{"compound": "CuAs7PS7Br", "space_group": "P21/c", "method": "r2SCAN+rVV10", "electrons per atom (filled shells, Cu 3d)": 9.7, "band centre from the valence band top (filled shells, Cu 3d) [eV]": -1.50, "electrons per atom (filled shells, As 4s)": 1.8, "band centre from the valence band top (filled shells, As 4s) [eV]": -9.88, "electrons per atom (filled shells, As 4p)": 3.0, "electrons per atom (filled shells, P 3p)": 3.1}
{"compound": "Zn5RuHf6", "space_group": "Cmmm", "method": "DFT-r2SCAN", "electrons per atom (filled shells, Hf 5d)": 3.4, "band centre from the Fermi level (filled shells, Hf 5d) [eV]": -2.31, "electrons per atom (filled shells, Ru 4d)": 7.3, "band centre from the Fermi level (filled shells, Ru 4d) [eV]": -3.00, "electrons per atom (filled shells, Zn 3d)": 9.9, "band centre from the Fermi level (filled shells, Zn 3d) [eV]": -7.63}
{"compound": "InPdRhLa", "space_group": "P-6m2", "method": "DFT-r2SCAN", "electrons per atom (filled shells, Pd 4d)": 9.3, "band centre from the Fermi level (filled shells, Pd 4d) [eV]": -3.10, "electrons per atom (filled shells, In 5s)": 1.2, "band centre from the Fermi level (filled shells, In 5s) [eV]": -6.02, "electrons per atom (filled shells, In 5p)": 2.0, "band centre from the Fermi level (filled shells, In 5p) [eV]": -2.73}
{"compound": "CuGeO3", "space_group": "C2/m", "method": "r2SCAN+U+rVV10", "electrons per atom (filled shells, Cu 3d)": 9.2, "band centre from the valence band top (filled shells, Cu 3d) [eV]": -3.16, "electrons per atom (filled shells, Ge 4s)": 0.5, "band centre from the valence band top (filled shells, Ge 4s) [eV]": -7.77, "electrons per atom (filled shells, Ge 4p)": 1.0, "band centre from the valence band top (filled shells, Ge 4p) [eV]": -4.74}
{"compound": "SnRhCa", "space_group": "Pnma", "method": "DFT-r2SCAN", "electrons per atom (filled shells, Rh 4d)": 8.7, "band centre from the Fermi level (filled shells, Rh 4d) [eV]": -2.07, "electrons per atom (filled shells, Sn 5s)": 1.5, "band centre from the Fermi level (filled shells, Sn 5s) [eV]": -7.69, "electrons per atom (filled shells, Sn 5p)": 3.0, "band centre from the Fermi level (filled shells, Sn 5p) [eV]": -2.78}
{"compound": "Cs2MnRhS4", "space_group": "C2/c", "method": "r2SCAN+rVV10", "electrons per atom (filled shells, Cs 5p)": 6.0, "band centre from the valence band top (filled shells, Cs 5p) [eV]": -8.59, "electrons per atom (filled shells, Mn 3d)": 5.5, "band centre from the valence band top (filled shells, Mn 3d) [eV]": -2.83, "electrons per atom (filled shells, Rh 4d)": 7.8, "band centre from the valence band top (filled shells, Rh 4d) [eV]": -3.39}
{"compound": "La3AuAl3", "space_group": "C2/m", "method": "DFT-r2SCAN", "electrons per atom (filled shells, La 5d)": 2.1, "band centre from the Fermi level (filled shells, La 5d) [eV]": -1.63, "electrons per atom (filled shells, La 4f)": 0.1, "band centre from the Fermi level (filled shells, La 4f) [eV]": -1.16, "electrons per atom (filled shells, Au 5d)": 9.5, "band centre from the Fermi level (filled shells, Au 5d) [eV]": -4.95}
{"compound": "Bi2AcLi2K", "space_group": "P-3m1", "method": "r2SCAN+rVV10", "electrons per atom (filled shells, K 3p)": 6.0, "band centre from the valence band top (filled shells, K 3p) [eV]": -14.60, "electrons per atom (filled shells, Ac 6d)": 2.0, "electrons per atom (filled shells, Ac 5f)": 0.4, "band centre from the valence band top (filled shells, Ac 5f) [eV]": -2.01, "electrons per atom (filled shells, Bi 6s)": 1.6}